First-principles data

We ran BLYP+D3 on CdInGaGeN₄ (I-4) and found that its m_e* is 0.06 m_e.
When Cd₄As₇P (P1) is calculated with PBEsol, the m_e* is 0.23 m_e.
We ran rVV10 on LuH₂Br (R-3m) (remark: doubtful) and found that its m_e* is 0.62 m_e.
We ran r2SCAN on Ga₅As₄Sb (I-4) and found that its m_e* is 0.04 m_e.
When LiNbOsSn (F-43m) is calculated with LDA (remark: doubtful: the gap is so narrow that the bands may be inverted), the m_e* is 0.37 m_e.
When KSn2Se2S2 (P1) is calculated with r2SCAN, the m_e* is 0.68 m_e.
We ran r2SCAN on MgHgTe₂ (I-42d) and found that its m_e* is 0.12 m_e.
When BaSe2O5 (C2/c) is calculated with rVV10, the m_e* is 1.04 m_e.